Calculated properties

According to LDA, a 2D sheet of Br1 Cl1 Ni1 (bilayer, one layer rotated by 180°, Cl directly above Br) has a total magnetic moment per atom of 0.67 μ_B/atom.

According to PBE+D3(BJ), trigonal Mo1 S2 Te2 W1 [P3m1] (superlattice period 1 + 1) has a frequency of the highest optical mode at Γ in the computed cell of 414.0 cm^-1.

At the GGA-PBEsol level, monoclinic S3 Sn1 Te1 Zr1 [P2₁] (superlattice period 4 + 4) shows a formation enthalpy of -0.61 eV atom⁻¹.

According to GGA-PBE, InGaPSb [Pmm2] has an atomic volume of 28.1 Å³ per atom.

At the LDA level, a sheet of VTe2 (two layers, parallel, Te over a hollow) shows a largest atomic spin magnetic moment of 0.599 Bohr magnetons and a binding energy per unit area between the two layers of 0.315 J/m^2.

According to GGA-PBEsol, monoclinic Al1 As1 Sc1 Ta1 [Pm] has a density of states within about 0.4 eV of the Fermi energy of 0.366 states/eV per atom.

At the rev-vdW-DF2 level, a sheet of WSeTe (two layers, parallel, Te over Se) (remark: doubtful) shows an EA of 4.67 eV.

According to r²SCAN, a sheet of SnSe2 (two layers, parallel, Se over Sn) has a computed band-gap energy of 0.75 eV.

According to GGA-PBE, rhombohedral S1 Sn2 Te1 [R-3m] has a computed band-gap energy of 0.00 eV.

According to WC, a 2D sheet of platinum diselenide (bilayer, parallel stacking, Se above subsurface Se) has an EA of 4.60 eV.

According to GGA-PBE, trigonal Al1 C2 Ga1 Nb4 [P-3m1] (superlattice period 2 + 2) has a formation enthalpy of -0.60 eV atom⁻¹.

According to PET-OMat-S+D3(BJ) (machine-learned potential), a sheet of Bi2Te3 (two layers, turned 180°, Te over Te) has a binding energy per unit area between the two layers of 0.195 J/m^2.

According to GGA-PBEsol, tetragonal HZO [P-4m2] has a unit-cell edge length a of 3.569 Å, a lattice constant c of 5.154 Å, a mass density of 8.440 g/cm³, a mean nearest-neighbor separation of 2.067 Å and an average distance between Zr and its 4 nearest neighbours of 2.073 Å.

At the LDA level, a 2D sheet of Pt1 S1 Se1 (bilayer, parallel stacking, Se over Pt) (remark: doubtful) shows an EA of 5.57 eV.

In experiments on AlN (P63mc), the band gap is 6.2 eV (wurtzite, 300 K, direct). At the HSE06@PBE level, 2H-aluminum nitride shows a computed band-gap energy of 5.39 eV.

At the r²SCAN level, 2H-barium manganite [P6₃/mmc] (remark: not the ground state) shows a formation enthalpy of -2.62 eV atom⁻¹.